Simulation summary

Compound  Symmetry  Case  Method  Result  lab value
tetragonal perovskite SrRuO$_3$  No. 140  -  PBE  magnetization M 0.38 Bohr magnetons per atom  SrRuO3 (Pnma): saturation moment per atom 0.32 μB
W$_2$S$_3$Te  No. 156  neutral W-on-Te antisite defect (W$_{Te}$), 24-atom supercell, referenced to the pure elements  rev-vdW-DF2  formation enthalpy 4.18 eV  -